the reaction Rh(cyclo[CCH2CH2CHCHCH2CH2CH])* → Rh* + cyclo[CCH2CH2CHCHCH2CH2CH]* on Rh(211) precovered with 15.0 O per nm² (1.07 nm² cell) was studied in optB88-vdW//rev-vdW-DF2 (remark: the same calculation in rev-vdW-DF2 missed its lab check on clean surfaces' barriers; the surface itself rearranges; the layer rearranges into a higher form than its reference, and a lower one may exist; the search may have missed a lower arrangement of the layer; a lower path may have been missed; only an estimate, as no saddle converged), where its reverse activation energy relative to the separately adsorbed products equals 0.91 eV.

the elementary step cyclo[CCHCHCH(O)CHCH]* + O* -> cyclo[CCCHCH(O)CHCH]* + OH* on the Ir(100) surface was studied in harmonic transition-state theory on RPBE//rev-vdW-DF2 (remark: the barrier may be too low, as DFT didn't follow the whole path), where its log10 of the site-normalized forward rate constant in s⁻¹ at unit coverages, 200 °C equals -0.7, its log10 of the site-normalized forward rate constant in s⁻¹ at unit coverages, 300 °C equals 1.7, its log10 of the site-normalized forward rate constant in s⁻¹ at unit coverages, 400 °C equals 3.3 and its log10 of the reverse rate constant in s⁻¹ at 300 °C, per site at unit coverages equals 0.1.

Within HSE06 on r2SCAN geometries, an O atom (bonded to 2 In and 2 Zn; 3.21 Å from the defect) at an O vacancy holding one H (charge -1; as H on metal; the missing O was bonded to 1 In, 1 Ga and 1 Zn; nearest metals Ga at 1.8 Å, Zn at 2.5 Å, In at 2.6 Å, Zn at 3.0 Å and In at 3.5 Å) in amorphous mixed oxide of indium, gallium and zinc in the atomic proportions 4:2:3 (remark: such values missed their lab check; a learned potential made the glass; it may ionize in a larger cell; metals trap two of the electrons, and in HSE06 such forms are almost never as stable as charge +1) is found to have a ¹⁷O QCC (C_Q) of -2.69 MHz.

A C atom (in C6H14N; bonded to H, N and 2 C; C-N 1.50 Å, C-C 1.53 Å) of the adsorbed product of the step SiH3(NiPr2) → SiH3* + NiPr2* on Mo(110) with half a monolayer of O adsorbed at three-fold hollows in a (2×1) pattern (adsorbate coverage of 0.89 per nm²) was studied in PBEsol ΔSCF on r2SCAN+rVV10 geometries (remark: not checked against measurements; the product may have lower forms), where its core-level C 1s binding-energy shift (relative to C bonded to H, N and 2 C in gaseous SiH3(NiPr2), after adding the adsorbate-free surface's work function) equals -1.14 eV.

An ordered monolayer of the carboxylic acid C5H10O2 (R-COOH → RCOO* + ½ H2, R = butyl) on bare tetragonal W2N(001), of the β-Mo2N type was studied in r2SCAN+rVV10 on rev-vdW-DF2 geometries (remark: not checked against measurements; the uncoated surface has a lower, rebuilt form; a small difference, which magnifies errors), where its energy change per molecule added on taking the packing density from 3.64 to 5.46 per nm² (negative if energy is released) equals -3.4 eV.

Within DFT (PBEsol), Ga at the Mo(110)/β-Si3N4(0001) coincidence interface (interfacial solute density of one atom per 1.05 nm², 15:2 surface cells in coincidence at 19.5°, Si3N4 side strained by 3.6% and 1.5%) (remark: not checked against measurements; an idealized interface, with no sites tried inside the Si3N4) is found to have a ΔE_seg for the most stable segregation site, bulk Mo substitutional reference (negative = attractive) of -0.55 eV.

the product complex for the gas-phase ligand-exchange reaction Ti(CH3)F3 + Al(CH3)3 → Ti(CH3)2F2 + Al(CH3)2F (calculated as a singlet) was studied in PW6B95-D3(BJ)//ωB97X-D3(BJ) (remark: not checked against measurements), where its ΔH(298 K) relative to separated reactants equals -119.6 kJ mol⁻¹.

Within HSE06 on r2SCAN geometries, an O atom (bonded to 2 Ga and 2 Zn; 3.68 Å from the defect) at an O vacancy with one H 2.5 Å away (charge -1; as H on metal; the missing O was bonded to 2 Ga and 2 Zn; the metals nearest to the vacant site are Zn at 1.6 Å, Ga at 2.1 Å, Ga at 2.2 Å, Zn at 2.4 Å and Ga at 3.6 Å) in amorphous Ga-Zn oxide (Ga:Zn = 2:1) (remark: such values missed their lab check; a learned potential made the glass; metals trap two of the electrons) is found to have a ¹⁷O QCC (C_Q) of -2.11 MHz.

A Ga vacancy next to Ti substituting for Ga (VGa–TiGa) in monoclinic Ga2O3 (charge +1, spin 1/2, on the Ga site with 4 O at a mean 1.84 Å and the Ga site with 4 O at a mean 1.84 Å, about C2 symmetry, nucleus: Ti with 6 O at 1.86 to 2.05 Å, part of the defect, 3.67 Å from the atom with the most spin) was studied in r2SCAN on HSE06 geometries (remark: not checked against measurements; the ground state is unsure; may be spin-contaminated), where its nuclear quadrupole coupling constant CQ of ⁴⁷Ti equals 18.0 MHz.

the reaction Si3H8* → SiH3SiHSiH3* + H* on Ni/Si-terminated NiSi(111) precovered with 2.6 PF3 per nm² (1.16 nm² cell) was studied in harmonic transition-state theory on rev-vdW-DF2 (remark: this method missed its lab check on clean surfaces' barriers), where its log10 of the reverse rate constant in s⁻¹ at 300 °C, per site at unit coverages equals 0.5.

the reactant complex of the gas-phase abstraction Cu(P(CH3)3)(acac) + CH3 → Cu(P(CH2)(CH3)2)(acac) + CH4 (doublet; acac: acetylacetonate) was studied in PBE0-D3(BJ)//ωB97X-D3(BJ) (remark: not checked against measurements), where its ΔH(298 K) relative to separated reactants equals -64.6 kJ mol⁻¹.

gaseous GaMe(PH3) (name: methyl(phosphine)gallium) was studied in binary-encounter-Bethe (BEB) theory on G0W0 levels//ωB97X-D3(BJ) (remark: not checked against measurements), where its total electron-impact ionization cross section at 8 eV equals 0.185 Å², its total electron-impact ionization cross section at 10 eV equals 0.809 Å², its total electron-impact ionization cross section at 12 eV equals 1.60 Å², its total electron-impact ionization cross section at 15 eV equals 3.20 Å², its total electron-impact ionization cross section at 20 eV equals 6.18 Å² and its total electron-impact ionization cross section at 30 eV equals 9.88 Å².

N substituting for O next to B substituting for Si (NO–BSi) in zircon-type HfSiO4 (charge -1, spin 1/2, about Cs symmetry, nucleus: O with 1 Si at 1.62 Å and 2 Hf at 2.11 to 2.25 Å, 2.86 Å from the atom with the most spin, mean of 2 alike) was studied in HSE06 hybrid DFT (remark: the sign means little, as η is near 1), where its e²qQ/h for ¹⁷O equals -2.95 MHz and its EFG asymmetry (Vxx − Vyy)/Vzz equals 0.93.

Within ωB97X-D3(BJ), gaseous ZrH2F2 is found to have a magnitude of the dipole moment of 0.33 D.

Mo on Ti's site in rutile TiO2 in P42/mnm (charge +1, spin 1/2, about Cs symmetry, nucleus: O with 1 Mo at 1.79 Å and 2 Ti at 2.15 Å, 1.79 Å from the atom with the most spin) was studied in HSE06 hybrid DFT (remark: its structure isn't quite that of the measured centre), where its ¹⁷O isotropic hyperfine coupling constant equals 5.31 MHz, its ¹⁷O anisotropic HFCC A_aniso (A∥ = A_iso + 2A_aniso) equals 2.47 MHz, its e²qQ/h for ¹⁷O equals 0.49 MHz, its EFG asymmetry (Vxx − Vyy)/Vzz equals 0.72, its Voronoi spin population of the atom equals -0.024 electrons and its s-orbital spin population in the atom's PAW sphere equals -0.001 electrons.

A C atom (in C13H17O4Zr; bonded to H, 2 C and Zr; C-C 1.41 to 1.42 Å, C-Zr 2.52 Å; one of 4 alike) of the adsorbed product of the step O-Zr(MeCp)2(OMe)* + O3 → O-Zr(MeCp)(OMe)(MeCpO3)* (earlier: Zr(MeCp)2Me(OMe) binds at O-H and loses Me as CH4) on OH-terminated α-cristobalite SiO2(101) bearing 4.9 single Si–OH groups per square nanometer (adsorbate coverage of 0.61 per nm²) was studied in PBEsol ΔSCF on r2SCAN+rVV10 geometries (remark: not checked against measurements; the product may have lower forms), where its core-level C 1s binding-energy shift (relative to C bonded to H, 2 C and Zr in gaseous Zr(MeCp)2Me(OMe), a mean over 4 such atoms) equals 0.80 eV.